First-principles data

* In₂GaAlSb₂As₂ (space group Pmm2, no. 25): PBE0 (remark: doubtful: it includes the strain energy of another functional's geometry) mixing enthalpy with respect to Pmm2 In₂GaAlSb₄ and Pmm2 In₂GaAlAs₄ 29.30 meV atom⁻¹
* In₂GaAlSb₃As (space group Pmm2, no. 25): PBEsol (remark: doubtful: it includes the strain energy of another functional's geometry) mixing enthalpy with respect to Pmm2 In₂GaAlSb₄ and Pmm2 In₂GaAlAs₄ 22.01 meV atom⁻¹